First-principles data

Formula, Case, Method, Remark, "Adsorption energy for molecular (undissociated) adsorption, negative if favourable [eV]"
"model SiOCH: methylated a-SiO2, 2.8 Si-CH3 nm⁻², 1.4 OH nm⁻²", "bis(ethylcyclopentadienyl)ruthenium adsorbed, cell footprint 1.45 nm²", optB88-vdW//r²SCAN+rVV10, not checked against measurements; one patch of a glass that a learned potential made; the slab may have a lower form, -1.10
a-Si3N4 slab terminated by NH2 (4.3 nm⁻²) and NH (4.3 nm⁻²), "HfCl4 adsorbed on a full inhibitor layer of 1,2,4-triazole (bound by triazole + NH2* → C2H2N3* + NH3; 3.4 per nm²), cell footprint 1.16 nm²", ωB97M-V//r²SCAN+rVV10, not checked against measurements; one patch of a glass that a learned potential made; the slab has a lower form, -1.81
clean W(110), "(cyclopentadienyl)tris(dimethylamido)hafnium adsorbed, cell footprint 1.13 nm²", RPBE//r²SCAN+rVV10, not checked against measurements; crowded by its periodic images; the adsorbed molecule has a nearly broken bond, -0.15
clean Ru(0001), "methoxo(methyl)bis(methylcyclopentadienyl)hafnium adsorbed on a full inhibitor layer of acetylacetone (enol) (bound by Hacac → C5H7O2* + ½ H2; 2.5 per nm²), cell footprint 1.57 nm²", rev-vdW-DF2//r²SCAN+rVV10, not checked against measurements, -0.86